Calculations on Mg2Ag2Zn3 (C2/m) with r2SCAN meta-GGA yield a mean atoms-in-molecules (AIM) basin volume for Mg of 6.9 Å3, a mean atoms-in-molecules (AIM) basin volume for Ag of 25.7 Å3 and a mean atoms-in-molecules (AIM) basin volume for Zn of 18.7 Å3.